First-principles data

1. orthorhombic Ga2BN2P (#44), (100) surface, film 6.4 angstroms in thickness: PET-MAD-S 1.6 (machine-learned potential) E_surf 1.2 J/m^2